DFT results

Crystal & Symmetry & Method & Remark & Electron effective mass [m₀] \\
\hline
Al$_2$BPAs$_2$ & P3m1, #156 & HLE16 & - & 0.17 \\
La2SrSnO6 & R-3 & mTASK & - & 0.85 \\
LiHg$_2$TlSe$_4$ & I$\bar{4}$2m, #121 & r2SCAN & - & 0.06 \\
Pb$_2$ZnSeTe$_2$ & I$\bar{4}$m2, #119 & HSE06 & - & 0.51 \\
Sr$_2$MgSb$_2$ & Cmc2$_1$, #36 & AM05 & - & 0.28 \\
Ba$_2$TiPbO$_6$ & Amm2, #38 & r2SCAN & doubtful: two programs disagree under PBEsol & 0.46 \\
Sn2HfSiO6 & R3 & rVV10 & - & 0.97 \\
CaBa2Br6 & R-3m & rVV10 & doubtful & 0.33 \\
Sc$_3$In$_2$GaN$_6$ & P3m1, #156 & optPBE-vdW & - & 0.21 \\
La4Ge2Br3Cl & Cm & rVV10 & doubtful & 0.32 \\
Rb$_2$LiBi & Cmcm, #63 & PBEsol & - & 0.10 \\
WMo$_2$S$_5$Se & P3m1, #156 & r2SCAN+D3(BJ) & - & 0.63 \\
K2CaI2Br2 & Cm & r2SCAN+D4 & doubtful & 0.78 \\
CsRb$_2$InCl$_4$ & P2/m, #10 & SCAN+rVV10 & - & 0.71 \\
NaLiSnO$_3$ & C2, #5 & PBEsol & - & 0.40 \\
Au$_3$TaSe$_4$ & P$\bar{4}$3m, #215 & r2SCAN & doubtful: two programs disagree under PBEsol & 0.19 \\